Simulation summary

DFT-PBEsol gives RbTaSCl4 [C2] (+2% biaxial strain parallel to (010), zero out-of-plane strain) a mean NN distance of 2.463 Å, a distance from chlorine to the closest atom in its first coordination shell of 2.362 Å and a largest Cl–ligand distance in the first coordination shell of 2.368 Å.
M05-2X predicts that MgZnHg2SeTe3 [Pmm2] has a theoretical Eg (direct) of 3.372 eV.
DFT-PBEsol gives CsKH2I4 [I422] an elastic Debye temperature θD of 98.17 K.
sX-LDA predicts that Mo4Pt3Ir [Cmm2] has an average DOS within approximately ±0.2 eV of the Fermi level of 0.451 states/eV per atom.
r²SCAN+rVV10 predicts that ZrNi6Si4 [P-6m2] has an average DOS within approximately ±0.4 eV of the Fermi level of 0.476 states/eV per atom.
DFT (LDA) predicts that TiCo4Ag3 [I4/mmm] has a magnetic moment of 0.56 Bohr magnetons per atom.
PET-OMat-S (machine-learned potential) predicts that Cs2HgSnS4 [C2] has a bulk modulus B of 19 GPa.
DFT (r2SCAN) gives NaPtPS2O2 [Ima2] a highest phonon frequency at q = 0 for the cell used in the calculation of 1043 cm⁻¹.
DFT-PBEsol gives Ga5NP4 [R3m] a c44 of 47.59 GPa, a νH of 0.268, a Vickers hardness predicted by an empirical model of 7.650 GPa, a polycrystalline longitudinal sound velocity of 6.021 km s⁻¹, a transverse elastic wave velocity in the polycrystal of 3.390 km s⁻¹ and an elastic Debye temperature θD of 425.9 K.
DFT (r2SCAN) gives Hg6SeTe5 [Pmm2] a cell volume per atom of 34.5 A^3/atom.
DFT (r2SCAN) predicts that CsGaS2 [R-3m] (on the lattice of CsScS2) has a theoretical E_gap of 1.78 eV.
DFT-PBEsol gives CaAl2O4 [P21/m] (-0.8% biaxial strain in the (001) plane) an energy relative to the unstrained structure of 1.635 meV per atom and an average of the two in-plane principal stresses (tension taken as positive) of -3.212 GPa.